{"compound": "Al(NMe2)3 adsorbed on amorphous SiO2 with 4.1 OH per nm²", "system": "coverage 0.69 per nm², reacted: AlC6H20N3 (with H2 from the surface, on O)", "method": "rev-vdW-DF2//r²SCAN+rVV10", "remark": "the same calculation in r2SCAN+rVV10 missed its lab check; one small patch, and a learned potential made the glass; counts from the monomer, though the vapour can be largely dimers; the surface is metastable, as it has a lower form; other products may be lower", "reactive adsorption energy from the gas (negative if exothermic) [eV]": -3.47}
{"compound": "AlMe2Cl adsorbed on Si(100)-(2×1), with one Cl on each dimer atom", "system": "coverage 0.85 per nm², reacted: split into AlCH3Cl2 (with Cl from the surface, unbound) and CH3 (on Si), 1 Al-C bond opened", "method": "rev-vdW-DF2//r²SCAN+rVV10", "remark": "not checked against measurements; counts from the monomer, though the vapour can be largely dimers; other products may be lower", "reactive adsorption energy from the gas (negative if exothermic) [eV]": -1.12}